Calculated properties

[RPBE//rev-vdW-DF2] the reaction AlCpCl* → Al(Cp)* + Cl* on Al-terminated D023-ZrAl3(110) (remark: this method puts whole depositions too far uphill): reaction energy E_rxn, non-interacting separate adsorbates = -0.23 eV
[RPBE//rev-vdW-DF2] H-elimination step cyclo[CH2CH2CH2CH2CH2CH2CH2CH2]* → cyclo[CH2CH2CH2CH2CH2CH2CH2CH]* + H* on an Rh(100) slab (remark: not checked against measurements): reaction energy E_rxn, non-interacting separate adsorbates = 0.22 eV
[r2SCAN+rVV10//rev-vdW-DF2] HCOOH(ads) → HCOO(ads) + H(ads) on Mo(321) at a (CH3)3CN precoverage of 3.0 nm⁻², 1.67 nm² surface supercell (remark: not checked against measurements; the layer rearranges into a lower form than its reference; the layer rearranges into a higher form than its reference, and a lower one may exist; the layer has a lower arrangement that the search missed; the search may have missed a lower arrangement of the layer): reaction energy E_rxn, non-interacting separate adsorbates = -1.76 eV
[rev-vdW-DF2] elementary step BH2OC(CF3)(CHC(CF3)(O))* → BHOC(CF3)(CHC(CF3)(O))* + H* over the Ir(100) slab (remark: not checked against measurements; a lower, chelated state may have been missed): reaction energy E_rxn, non-interacting separate adsorbates = -1.41 eV
[r2SCAN+rVV10//rev-vdW-DF2] SiFCH3(ads) → SiCH3(ads) + F(ads) on HfSi(210) (Si termination, b < c < a setting) (remark: not checked against measurements): reaction energy E_rxn, non-interacting separate adsorbates = 0.13 eV
[HSE06-D3(BJ)//r2SCAN+rVV10] 4H-SiC(0001) with H on all other sites, reaction H2O(g) → OH* + H* (dissociative adsorption) at two neighbouring top atoms (bare Si and bare Si), surface cell area 0.98 nm² (remark: not checked against measurements; its electronic state is in doubt): E_rxn (product vs. separated reactants) = -4.19 eV
[r2SCAN+rVV10] adsorbate-free In0.5Ga0.5As(110), etch step COF2(g) → COF (on 1 As) + F (on 1 In) (COF2 breaking its C-F bond), 1.46 nm² supercell (remark: not checked against measurements; the alloy is an ordered stand-in): energy of reaction (infinitely separated reactants to product) = -0.85 eV
[r2SCAN+rVV10] organosilicate glass (SiCOH) with CH2 as a quarter of its bridges (modelled as Si32C16O48H32), reaction Si-C + HBr → Si-Br + H-C of one molecule with one Si-C bond, at one 1.84 Å bond picked as typical, with the attacked Si bonded to 3 O and 1 C, and the leaving C to 2 H and 2 Si at angles of 110°, 110° and 110° to the bond (remark: this method missed its lab check on reaction energies; the glass is a bond-switching model): net reaction energy E_rxn (reference: molecule in vacuum and empty glass matrix, negative values favorable) = 0.40 eV